We ran HISS+SOC on hcp gold (initial structure: hcp) and found that its D(E) averaged from about 0.2 eV below to about 0.2 eV above E$_F$ is 0.261 states/eV per atom and its Fermi-surface average of v$_F$ is 14.76 10⁵ m/s.
We ran HSE06 on MgYPdAg [F-43m] and found that its average volume per atom is 20.3 Å3/atom.
We ran r2SCAN on Zr$_4$AlC$_2$Sb [P-6m2] and found that its average volume per atom is 17.7 Å3/atom.
When 1T-vanadium diselenide is calculated with HSE06+D3(BJ), the average volume per atom is 19.0 Å3/atom.
We ran PBEsol on CdZn$_3$Se$_4$ [Pmm2] and found that its ΔH$_f$ is -0.63 eV atom⁻¹.
When Ba$_2$InO$_3$F [P4/nmm] ((001) biaxial strain, ε = +2%) is calculated with PBEsol, the lowest zone-center optical phonon frequency (negative if imaginary) is 39.10 cm^-1, the average ε$_∞$ is 3.982, the polarization-averaged long-wavelength refractive index is 1.995 and the birefringence (n$_e$ − n$_o$) is -0.058.
When CoNi$_5$ [P4/mmm] (+1.6% uniaxial deformation along [110]) is calculated with HSE03 (remark: doubtful: the cell isn't fully relaxed), the D(E) averaged from about 0.2 eV below to about 0.2 eV above E$_F$ is 0.388 states/eV per atom, the spin polarization P close to the Fermi level is -46.40 %, the maximum site-projected spin moment is 2.168 μ_B, the strain energy is 3.783 meV atom⁻¹ and the longitudinal stress in uniaxial tension (+) or compression (−) is -1.816 GPa.
We ran HSE06 on Ta$_3$NbAs$_4$Se$_4$ [Pm] and found that its average volume per atom is 19.0 Å3/atom.
We ran PBEsol on Ga$_2$NP [R3m] (+2% [1-100] uniaxial strain, lateral dimensions fixed) and found that its D(E) averaged from about 0.2 eV below to about 0.2 eV above E$_F$ is 0.078 states/eV per atom, its Drude plasma energy ħω_p averaged over directions is 1.577 eV, its (ρλ)_avg over directions is 89.83 10⁻¹⁶ Ω m², its strain energy is 3.385 meV atom⁻¹ and its longitudinal stress in uniaxial tension (+) or compression (−) is 3.470 GPa.
We ran r2SCAN+D3(BJ) on H$_3$OCl [R3m] and found that its ΔH$_f$ is -0.96 eV atom⁻¹.
We ran r2SCAN+D3(BJ)-ATM on CaCdGe [P4/nmm] and found that its average volume per atom is 23.3 Å3/atom.
We ran PBEsol on CsSnF$_2$Br [Cm] (+1.5% uniaxial deformation along [010]) and found that its static ε$_r$ is 13.2.